Simulation summary

Formula	Case	Method	Remark	Result
hydroxylated (-111) face of monoclinic-phase ZrO2 bearing 4.5 bridging OH groups per square nanometer	surface O atom (bonded to 3 Zr, and to Hf of the adsorbate; 0.7 Å below the adsorbate-free surface's top heavy atom) beside intact adsorbed HfCp2Cl2, surface coverage 0.75 nm⁻²	HSE06 ΔSCF on r2SCAN+rVV10 geometries	its lab check passed, but had no case like this; partly dissociated, with a bond stretched by over 18%; at best metastable, as a reacted form is lower; a bond of the surface opens	O 1s core-level binding energy (CLBE, from the surface's pre-adsorption vacuum level, aligned to one measured peak) 534.58 eV; EB(O 1s) − EB(substrate O 1s) -0.05 eV
α-quartz-type SiO2(10-10) with a vicinal silanol density of 7.6 per nm²	surface O atom (bonded to Si, and to Al of the adsorbate; accepting an H bond from O; 0.3 Å below the adsorbate-free surface's top heavy atom) beside the adsorbed product of the step O-H* + AlMe3 → O-AlMe2* + CH4, surface coverage 0.76 nm⁻²	HSE06 ΔSCF on r2SCAN+rVV10 geometries	its lab check passed, but had no case like this; the product may have lower forms	O 1s core-level binding energy (CLBE, from the surface's pre-adsorption vacuum level, aligned to one measured peak) 536.95 eV; EB(O 1s) − EB(substrate O 1s) -1.14 eV
bare Co(0001) slab	O atom (in Cl3OW; bonded to W, and to Co of the surface) of reacted WOCl4 (split into Cl3OW (on Co) and Cl (on Co)), surface coverage 1.19 nm⁻²	PBEsol ΔSCF on r2SCAN+rVV10 geometries	its lab check passed, but had no case like this; other products may be lower	EB(O 1s) (EF = 0, calibrated to one experimental line) 530.49 eV
bare (100)-oriented germanium surface with asymmetric dimers in a primitive (2×2) pattern	O atom (bonded to C; O-C 1.16 Å) of intact adsorbed dicobalt hexacarbonyl tert-butylacetylene, surface coverage 0.78 nm⁻²	r2SCAN ΔSCF on r2SCAN+rVV10 geometries	its lab check passed, but had no case like this; partly dissociated, with a bond stretched by over 18%	O 1s core-level binding energy (CLBE, from the surface's pre-adsorption vacuum level, aligned to one measured peak) 537.06 eV
OH-terminated m-HfO2(-111) (terminal OH: 2.3 nm⁻², bridging OH: 2.3 nm⁻²)	surface O atom (bonded to 3 Hf, and to Hf of the adsorbate; 1.2 Å below the adsorbate-free surface's top heavy atom) beside intact adsorbed Hf(OiPr)4, surface coverage 0.57 nm⁻²	r2SCAN ΔSCF on r2SCAN+rVV10 geometries	its lab check passed, but had no case like this	O 1s core-level binding energy (CLBE, from the surface's pre-adsorption vacuum level, aligned to one measured peak) 535.05 eV; EB(O 1s) − EB(substrate O 1s) -0.16 eV; O 1s initial-state shift vs. the substrate line -0.20 eV; final-state component of the O 1s CLS (referenced to the substrate line) 0.04 eV
Si0.5Ge0.5(100)-2×1 with 1 ML of Cl (one on every dimer atom)	O atom (in Cl2MoO2; bonded to Mo) of reacted MoO2Cl2 (turned into Cl3MoO2 (with Cl from the slab, on Si)), surface coverage 0.82 nm⁻²	r2SCAN ΔSCF on r2SCAN+rVV10 geometries	its lab check passed, but had no case like this; one random arrangement of the alloy; other products may be lower; less sure, as electrons probably drifted into a level that the hole pulls down	O 1s core-level binding energy (CLBE, from the surface's pre-adsorption vacuum level, aligned to one measured peak) 536.86 eV
bare (111) face of Cu2O	O atom (in C2F3O2; bonded to C, and to Cu of the surface) of reacted CF3COOH (split into C2F3O2 (on Cu) and H (on O)), surface coverage 0.81 nm⁻²	HSE06 ΔSCF on r2SCAN+rVV10 geometries	its lab check passed, but had no case like this; another termination may be more stable; the surface is metastable, as it has a lower form; includes a rearrangement of the slab; other products may be lower	O 1s core-level binding energy (CLBE, from the surface's pre-adsorption vacuum level, aligned to one measured peak) 537.26 eV; EB(O 1s) − EB(substrate O 1s) 1.59 eV
hydroxylated wurtzite ZnO(0001) with a bridging OH density of 5.6 × 10¹⁴ cm⁻²	surface O atom (bonded to 2 H and Zn; donating an H bond to Cl, donating 2 H bonds to O; 0.6 Å above the adsorbate-free surface's top heavy atom) beside reacted Cl2 (split into Cl (on Zn) and Cl (on O and Zn)), surface coverage 0.92 nm⁻²	HSE06 ΔSCF on r2SCAN+rVV10 geometries	its lab check passed, but had no case like this; the slab has an unscreened polarization field; the slab's own field lowers the top's lines by roughly 0.2 eV against the substrate's; other products may be lower	O 1s core-level binding energy (CLBE, from the surface's pre-adsorption vacuum level, aligned to one measured peak) 535.75 eV; EB(O 1s) − EB(substrate O 1s) 2.63 eV
hydroxyl-terminated hexagonal La2O3(0001) with a surface OH density of 10.0 nm⁻²	O atom (in C2H6AlO; bonded to H and Al, and to La of the surface; accepting 2 H bonds from O) of the adsorbed product of the step O-AlEt2* + H2O → O-AlEt(OH)* + C2H6 (earlier: AlEt3 monomer binds at O-H and loses Et as C2H6), surface coverage 0.83 nm⁻²	PBEsol ΔSCF on r2SCAN+rVV10 geometries	its lab check passed, but had no case like this; one of several forms of this termination; the surface is metastable, as it has a lower form; the product may have lower forms; a little less sure, as it converged slowly	O 1s core-level binding energy (CLBE, from the surface's pre-adsorption vacuum level, aligned to one measured peak) 535.92 eV
pristine anatase TiO2(101)	O atom (bonded to H and C; donating an H bond to O) of intact adsorbed CF3COOH, surface coverage 0.86 nm⁻²	r2SCAN ΔSCF on r2SCAN+rVV10 geometries	its lab check passed, but had no case like this	O 1s core-level binding energy (CLBE, from the surface's pre-adsorption vacuum level, aligned to one measured peak) 539.09 eV; EB(O 1s) − EB(substrate O 1s) 3.51 eV; O 1s initial-state shift vs. the substrate line 1.57 eV; final-state component of the O 1s CLS (referenced to the substrate line) 1.94 eV
α-Al2O3 (0001) (hydroxylated, bridging OH: 15.3 nm⁻²)	surface O atom (bonded to H and 2 Al, and to Ta of the adsorbate; donating 2 H bonds to O; 0.1 Å above the adsorbate-free surface's top heavy atom; one of 2 alike) beside the adsorbed product of the step O-H* + Ta(NtBu)(NEt2)3 → O-Ta(NtBu)(NEt2)2* + HNEt2, surface coverage 0.73 nm⁻²	r2SCAN ΔSCF on r2SCAN+rVV10 geometries	its lab check passed, but had no case like this; the product may have lower forms	O 1s core-level binding energy (CLBE, from the surface's pre-adsorption vacuum level, aligned to one measured peak) 535.76 eV; EB(O 1s) − EB(substrate O 1s) 1.52 eV; O 1s initial-state shift vs. the substrate line 1.14 eV; final-state component of the O 1s CLS (referenced to the substrate line) 0.38 eV
hydroxylated rutile SnO2(110) slab, 4.7 terminal OH and 4.7 μ-OH per nm²	surface O atom (bonded to Sn, and to W of the adsorbate; 0.1 Å above the adsorbate-free surface's top heavy atom) beside the adsorbed product of the step O-H* + WF6 → O-WF5* + HF, surface coverage 0.78 nm⁻²	PBEsol ΔSCF on r2SCAN+rVV10 geometries	its lab check passed, but had no case like this; the product may have lower forms	O 1s core-level binding energy (CLBE, from the surface's pre-adsorption vacuum level, aligned to one measured peak) 536.81 eV; EB(O 1s) − EB(substrate O 1s) 0.87 eV
(111)-oriented CoSi2 with a bare surface ending in the atomic planes Si, Co, Si	O atom (in O3Ru; bonded to Ru, and to Si of the surface; O-Ru 2.10 Å, O-surface Si 1.58 Å) of reacted RuO4 (split into O3Ru (on Co and Si) and O (on Co and Si)), surface coverage 0.91 nm⁻²	PBEsol ΔSCF on r2SCAN+rVV10 geometries	its lab check passed, but had no case like this; other products may be lower	EB(O 1s) (EF = 0, calibrated to one experimental line) 529.16 eV
bare Pt(111)	O atom (in OH; bonded to H, and to 2 Pt of the surface; donating an H bond to O) of reacted H2O2 (split into 2 × OH (on Pt)), coverage 0.94 per nm²	RPBE ΔSCF on r2SCAN+rVV10 geometries	other products may be lower	EB(O 1s) (EF = 0, calibrated to one experimental line) 529.94 eV
bare β-Ga2O3 (010) surface	surface O atom (bonded to 2 Ga, and to Si of the adsorbate; 0.1 Å above the adsorbate-free surface's top heavy atom; O-Ga 1.87 to 2.11 Å, O-adsorbate Si 1.64 Å) beside reacted SiH(NMe2)3 (split into C4H12N2Si (on Ga and O), H (on Ga) and C2H6N (on Ga)), surface coverage 0.73 nm⁻²	PBEsol ΔSCF on r2SCAN+rVV10 geometries	its lab check passed, but had no case like this; the surface is metastable, as it has a lower form; other products may be lower	O 1s core-level binding energy (CLBE, from the surface's pre-adsorption vacuum level, aligned to one measured peak) 537.79 eV; EB(O 1s) − EB(substrate O 1s) 1.36 eV
β-Si3N4(0001) surface with 6.0 OH and 6.0 NH groups per nm²	surface O atom (bonded to Si, and to Mo of the adsorbate; accepting an H bond from N; level with the adsorbate-free surface's top heavy atom) beside intact adsorbed MoF6, surface coverage 0.67 nm⁻²	r2SCAN ΔSCF on r2SCAN+rVV10 geometries	its lab check passed, but had no case like this; the surface is metastable, as it has a lower form; a bond of the surface opens	O 1s core-level binding energy (CLBE, from the surface's pre-adsorption vacuum level, aligned to one measured peak) 537.15 eV
(2×2)-O_hcp/Ru(0001) at θ_O = 0.25	O atom (bonded to C and Si) of intact adsorbed (3-aminopropyl)triethoxysilane, surface coverage 0.57 nm⁻²	r2SCAN ΔSCF on r2SCAN+rVV10 geometries	its lab check passed, but had no case like this; the hole is probably overscreened in this small cell	EB(O 1s) (EF = 0, calibrated to one experimental line) 532.75 eV
bare (110) face of GaAs	O atom (bonded to H and C) of intact adsorbed hexafluoroacetylacetone (enol), surface coverage 0.74 nm⁻²	r2SCAN ΔSCF on r2SCAN+rVV10 geometries	its lab check passed, but had no case like this	O 1s core-level binding energy (CLBE, from the surface's pre-adsorption vacuum level, aligned to one measured peak) 537.36 eV
amorphous Ta2O5 surface at a coverage of 4.7 OH per nm²	surface O atom (bonded to Ta, and to Si of the adsorbate; accepting an H bond from O; 1.2 Å below the adsorbate-free surface's top heavy atom) beside reacted SiCl4 (split into Cl3Si (on O) and Cl (with no bond to the surface)), surface coverage 0.79 nm⁻²	r2SCAN ΔSCF on r2SCAN+rVV10 geometries	its lab check passed, but had no case like this; one small patch, and a learned potential made the glass; the surface is metastable, as it has a lower form; other products may be lower	O 1s core-level binding energy (CLBE, from the surface's pre-adsorption vacuum level, aligned to one measured peak) 535.67 eV; EB(O 1s) − EB(substrate O 1s) 0.44 eV; O 1s initial-state shift vs. the substrate line -0.27 eV; final-state component of the O 1s CLS (referenced to the substrate line) 0.71 eV
bare Cu(111) slab	O atom (bonded to P, and to Cu of the surface) of intact adsorbed BuPO3H2, surface coverage 0.67 nm⁻²	r2SCAN ΔSCF on r2SCAN+rVV10 geometries	its lab check passed, but had no case like this	EB(O 1s) (EF = 0, calibrated to one experimental line) 531.35 eV
bare Al(111) slab	O atom (bonded to Ru) of intact adsorbed RuO4, surface coverage 0.91 nm⁻²	RPBE ΔSCF on r2SCAN+rVV10 geometries	its lab check passed, but had no case like this; at best metastable, as a reacted form is lower; a charge-transfer final state, so the main line may lie higher	EB(O 1s) (EF = 0, calibrated to one experimental line) 529.79 eV
O-covered Ir(111) (0.25 ML, fcc sites, 2×2)	surface O atom (bonded to 3 Ir, and to Si of the adsorbate; 0.3 Å above the adsorbate-free surface's top heavy atom) beside intact adsorbed SiBr4, surface coverage 0.98 nm⁻²	PBEsol ΔSCF on r2SCAN+rVV10 geometries	its lab check passed, but had no case like this; at best metastable, as a reacted form is lower	EB(O 1s) (EF = 0, calibrated to one experimental line) 530.52 eV